Computed values

compound; symmetry; case; functional; remark; result; observed
monoclinic Al1 As3 Ga1 In1(010) slab; Cm, no. 8; 6.2 Å slab; PBE; -; electron affinity χ 4.64 eV; -
orthorhombic ordered Hf₀.₂₅Zr₀.₂₅Ti₀.₅Se₂; Pmm2, no. 25; substitutional In on the Ti site (In_Ti) (site 1 of 2), substituted fraction x = 1/4; SevenNet-0 (machine-learned potential); doubtful: it relaxed to a cell whose proportions differ from the given one's by over 8%; substitution energy 2.07 eV; -
cubic ordered Ta₀.₇₅Nb₀.₂₅; Fm3̄m, no. 225; neutral Ta vacancy (V_Ta) (next to 4 Nb and 4 Ta), 32-atom supercell, Ta-rich conditions; r2SCAN+rVV10; -; energy of formation 2.85 eV; -
trigonal C1 Hf2 N1(101̄0) slab; P3̄m1, no. 164; 11.0 Å slab; PBEsol; -; E_vac − E_F 3.41 eV; -
fcc cadmium(111) slab; -; 17.7 Å slab; PBE; doubtful: it includes the strain energy of another functional's geometry; surface energy 0.25 J/m^2; Cd (phase not stated): mean surface energy = 0.67 J/m² (573 K)
trigonal Cr1 N3 Ti2; P3̄m1, no. 164; substitutional Sn on the Cr site (Sn_Cr), substituted fraction x = 1/4; r²SCAN; -; "DOS within ~0.4 eV of E_F 0.335 states/eV per atom; spin polarisation in the vicinity of the Fermi level 0.33 %; net magnetic moment of the simulation cell (spin only) 7.875 Bohr magnetons; largest on-site spin moment 2.669 Bohr magnetons"; -
rhombohedral ordered AlP₀.₅As₀.₅; R3m, no. 160; substitutional S on the As site (S_As), +1.2% biaxial strain in the (0001) plane (cubic {111}), 1 in 7 substituted; PBEsol; -; "a 3.989 Å; c 19.05 Å; mean dopant-site bond length (CN = 4) 2.445 Å; relative change in volume per atom -0.872 %"; -
Ge2 Sb6 Sn1 Te12; -; nanosheet; HSE06@PBE; -; ionisation energy 5.09 eV; -
1T-TiSSe; P3m1; sheet, 2 layers; rev-vdW-DF2; -; DOS within ~0.2 eV of E_F 0.231 states/eV per atom; -
monoclinic Au4 Pd1(001) slab; C2/m, no. 12; 12.0 Å slab; revPBE; -; DOS within ~0.2 eV of E_F 0.354 states/eV per atom; -
Nb2S5; Pmmn; sheet, 2 layers; rVV10; -; energy of cleavage 0.30 J/m^2; -
Ti8CN3; C222; -; PBE; -; DOS within ~0.4 eV of E_F 0.511 states/eV per atom; -
rhombohedral Bi2 Ge1 Te4; R3̄m, no. 166; nanosheet, N = 2 layers; rVV10; -; electron affinity χ 4.45 eV; -
hexagonal Mo3 Te3 Tl1(0001) slab; P6₃/m, no. 176; 11.5 Å slab; PBE; -; E_vac − E_F 4.52 eV; -
rhombohedral Bi1 Mn2 O6 Sb1; R3, no. 146; substitutional Cd on the Mn site (Cd_Mn) (site 1 of 2), substituted fraction x = 1/6; PBE; -; calculated ε(lowest unoccupied) − ε(highest occupied) 0.118 eV; -
ilmenite-type sodium niobate; R3̄, no. 148; -; r²SCAN; -; bulk modulus B 87 GPa; NaNbO3 (Pbcm): bulk modulus = 157.5 GPa (298 K)